Calculated properties

BaNiGe (C2/m, no. 12); r²SCAN; electrons per atom (filled shells, Ge 4p) 3.6; band centre from the Fermi level (filled shells, Ge 4p) -2.38 eV
NaTeF₅ (Pnma, no. 62); r²SCAN; electrons per atom (filled shells, Te 5s) 1.5; band centre from the valence band top (filled shells, Te 5s) -7.35 eV; electrons per atom (filled shells, Te 5p) 1.5; band centre from the valence band top (filled shells, Te 5p) -4.34 eV; electrons per atom (filled shells, F 2p) 5.6; band centre from the valence band top (filled shells, F 2p) -2.88 eV
K₂NiF₆ (Fm3̄m, no. 225); r2SCAN+U; electrons per atom (filled shells, K 3p) 6.0; band centre from the valence band top (filled shells, K 3p) -8.85 eV; electrons per atom (filled shells, Ni 3d) 7.7; band centre from the valence band top (filled shells, Ni 3d) -3.16 eV; electrons per atom (filled shells, F 2p) 5.6; band centre from the valence band top (filled shells, F 2p) -1.29 eV
Sc₃Hf₂In₃ (Immm, no. 71); r²SCAN; electrons per atom (filled shells, Sc 3d) 1.8; band centre from the Fermi level (filled shells, Sc 3d) -1.41 eV; electrons per atom (filled shells, Hf 5d) 3.0; band centre from the Fermi level (filled shells, Hf 5d) -1.44 eV; electrons per atom (filled shells, In 5s) 1.2; band centre from the Fermi level (filled shells, In 5s) -6.00 eV
V₆CS₂ (C2/m, no. 12); r²SCAN; electrons per atom (filled shells, V 3d) 4.0; band centre from the Fermi level (filled shells, V 3d) -2.37 eV; electrons per atom (filled shells, C 2p) 3.4; band centre from the Fermi level (filled shells, C 2p) -4.69 eV; electrons per atom (filled shells, S 3p) 4.4; band centre from the Fermi level (filled shells, S 3p) -6.91 eV
Sr4Ni3O9 (P321); r2SCAN+U; electrons per atom (filled shells, Ni 3d) 8.0; band centre from the valence band top (filled shells, Ni 3d) -3.57 eV; electrons per atom (filled shells, O 2p) 5.1; band centre from the valence band top (filled shells, O 2p) -2.34 eV
BaZnSb₂ (Pnma, no. 62); r2SCAN+rVV10; electrons per atom (filled shells, Sb 5p) 4.2; band centre from the Fermi level (filled shells, Sb 5p) -2.33 eV
BaSiO₃ (P2₁/c, no. 14); r²SCAN; electrons per atom (filled shells, Ba 5p) 5.9; band centre from the valence band top (filled shells, Ba 5p) -10.15 eV; electrons per atom (filled shells, Si 3p) 0.9; band centre from the valence band top (filled shells, Si 3p) -4.00 eV; electrons per atom (filled shells, O 2p) 5.3; band centre from the valence band top (filled shells, O 2p) -2.12 eV
LaNi₂Si₂ (I4/mmm, no. 139); r²SCAN; electrons per atom (filled shells, La 5d) 2.4; band centre from the Fermi level (filled shells, La 5d) -2.81 eV; electrons per atom (filled shells, La 4f) 0.2; band centre from the Fermi level (filled shells, La 4f) -2.16 eV; electrons per atom (filled shells, Ni 3d) 8.9; band centre from the Fermi level (filled shells, Ni 3d) -2.14 eV
Ba₂AgIn₄Sn₃ (P4̄m2, no. 115); r²SCAN; electrons per atom (filled shells, Ba 5p) 6.0; band centre from the Fermi level (filled shells, Ba 5p) -14.51 eV; electrons per atom (filled shells, Ag 4d) 9.8; band centre from the Fermi level (filled shells, Ag 4d) -4.81 eV; electrons per atom (filled shells, In 5s) 1.3; band centre from the Fermi level (filled shells, In 5s) -5.65 eV
Sc₂TiAuN (P4/mmm, no. 123); r²SCAN; electrons per atom (filled shells, Sc 3d) 1.8; band centre from the Fermi level (filled shells, Sc 3d) -2.18 eV; electrons per atom (filled shells, Ti 3d) 2.7; band centre from the Fermi level (filled shells, Ti 3d) -1.75 eV; electrons per atom (filled shells, Au 5d) 9.5; band centre from the Fermi level (filled shells, Au 5d) -4.74 eV
As₂Te₅ (C2/m, no. 12); r2SCAN+rVV10; electrons per atom (filled shells, Te 5p) 4.0; band centre from the Fermi level (filled shells, Te 5p) -2.94 eV
chalcopyrite CuInS₂ (I4̄2d, no. 122); r²SCAN; electrons per atom (filled shells, Cu 3d) 9.8; band centre from the valence band top (filled shells, Cu 3d) -1.72 eV; electrons per atom (filled shells, In 5s) 1.0; band centre from the valence band top (filled shells, In 5s) -7.17 eV; electrons per atom (filled shells, In 5p) 1.5; electrons per atom (filled shells, S 3p) 4.8
PdF2-type CoF₂; r2SCAN+U; electrons per atom (filled shells, Co 3d) 7.1; band centre from the valence band top (filled shells, Co 3d) -2.12 eV; electrons per atom (filled shells, F 2p) 5.7; band centre from the valence band top (filled shells, F 2p) -3.98 eV
C₂₁H₁₅NS (P1̄, no. 2); r2SCAN+rVV10; electrons per atom (filled shells, C 2p) 2.8; band centre from the valence band top (filled shells, C 2p) -5.09 eV; electrons per atom (filled shells, H 1s) 0.7; band centre from the valence band top (filled shells, H 1s) -6.10 eV; electrons per atom (filled shells, N 2p) 3.6; band centre from the valence band top (filled shells, N 2p) -3.33 eV
Rh2TiIn (P4/mmm); r²SCAN; electrons per atom (filled shells, Rh 4d) 8.4; band centre from the Fermi level (filled shells, Rh 4d) -3.09 eV; electrons per atom (filled shells, Ti 3d) 2.7; band centre from the Fermi level (filled shells, Ti 3d) -3.09 eV; electrons per atom (filled shells, In 5s) 1.0; band centre from the Fermi level (filled shells, In 5s) -6.93 eV
Li6U2ZrN6 (P-31m); r²SCAN; electrons per atom (filled shells, U 6d) 1.9; band centre from the Fermi level (filled shells, U 6d) -4.74 eV; electrons per atom (filled shells, U 5f) 2.8; band centre from the Fermi level (filled shells, U 5f) -1.73 eV; electrons per atom (filled shells, Zr 4d) 2.2; band centre from the Fermi level (filled shells, Zr 4d) -4.45 eV
C₆H₆LaNO₈S (P1̄, no. 2); r2SCAN+rVV10; electrons per atom (filled shells, N 2p) 2.6; band centre from the valence band top (filled shells, N 2p) -6.91 eV; electrons per atom (filled shells, H 1s) 0.6; band centre from the valence band top (filled shells, H 1s) -6.20 eV; electrons per atom (filled shells, La 5d) 1.1; band centre from the valence band top (filled shells, La 5d) -4.18 eV
Li₆Ag₅Zn (C2/m, no. 12); r²SCAN; electrons per atom (filled shells, Ag 4d) 9.9; band centre from the Fermi level (filled shells, Ag 4d) -4.94 eV; electrons per atom (filled shells, Zn 3d) 10; band centre from the Fermi level (filled shells, Zn 3d) -7.39 eV
La₂ScAu₃Ga₄ (P4̄m2, no. 115); r²SCAN; electrons per atom (filled shells, La 5d) 2.1; band centre from the Fermi level (filled shells, La 5d) -2.22 eV; electrons per atom (filled shells, La 4f) 0.2; band centre from the Fermi level (filled shells, La 4f) -1.53 eV; electrons per atom (filled shells, Sc 3d) 1.7; band centre from the Fermi level (filled shells, Sc 3d) -1.52 eV
Sc₂Zn₃In₃ (Pmmm, no. 47); r²SCAN; electrons per atom (filled shells, In 5p) 2.7; band centre from the Fermi level (filled shells, In 5p) -3.03 eV
NbS₃ (P2₁/m, no. 11); r2SCAN+rVV10; electrons per atom (filled shells, Nb 4d) 3.9; electrons per atom (filled shells, S 3p) 4.3; band centre from the Fermi level (filled shells, S 3p) -4.32 eV
Ti₅ZnGa₄ (P4/mmm, no. 123); r²SCAN; electrons per atom (filled shells, Ga 4p) 2.4; band centre from the Fermi level (filled shells, Ga 4p) -3.30 eV
La₂Mn₃CuGe₄ (P4̄m2, no. 115); r²SCAN; electrons per atom (filled shells, Cu 3d) 9.7; band centre from the Fermi level (filled shells, Cu 3d) -3.33 eV; electrons per atom (filled shells, Ge 4s) 1.4; band centre from the Fermi level (filled shells, Ge 4s) -9.02 eV; electrons per atom (filled shells, Ge 4p) 3.2; band centre from the Fermi level (filled shells, Ge 4p) -2.99 eV